We ran r2SCAN with semicore states on an O atom (bonded to 2 In and 2 Zn at 1.91 to 2.24 Å) in amorphous 2:1:2 indium-gallium-zinc oxide (defect-free, quenched sample 2) (remark: such values missed their lab check; a learned potential made the glass) and found that its ¹⁷O NMR quadrupolar coupling parameter C_Q is -2.72 MHz.
When C2* → 2 C* on the Al/Ni-terminated NiAl(110) surface is calculated with rev-vdW-DF2 (remark: this method missed its lab check; a much lower path may exist), the E_a from the adsorbed reactant is 1.94 eV.
When an O atom (neighbours Zn at 1.93 Å (which has 4 O), In at 2.09 Å (6 O), In at 2.13 Å (5 O); 2.47 Å from the defect) at interstitial H (charge -1; as H on metal; nearest metals In at 1.8 Å, In at 2.3 Å, Zn at 2.4 Å, Zn at 3.0 Å and Zn at 3.1 Å) in amorphous In-Ga-Zn oxide (In:Ga:Zn = 2:1:1) is calculated with r2SCAN ΔSCF (remark: not checked against measurements; a learned potential made the glass; usually not the lowest form at this charge; without the cell's charged background, about 0.2 eV higher per unit of positive charge), the O 1s binding energy relative to the average for oxygen in the defect-free film is -0.69 eV.
When the reaction MoCl* → Mo* + Cl* on Mo(321) precovered with 7.2 Cl per nm² (1.11 nm² cell) is calculated with harmonic transition-state theory on RPBE//rev-vdW-DF2 (remark: the layer rearranges into a higher form than its reference, and a lower one may exist; an adsorbed state may be short-lived; the barrier may be far too high, as the path may not begin at the reactant's lowest pose; the saddle has no imaginary mode on a rigid slab; may be too fast, as any rise to the separated fragments isn't counted), the log10 k_fwd (s⁻¹) at 200 °C is -0.1, the log10 k_fwd (s⁻¹) at 300 °C is 2.2 and the log10 k_fwd (s⁻¹) at 400 °C is 3.7.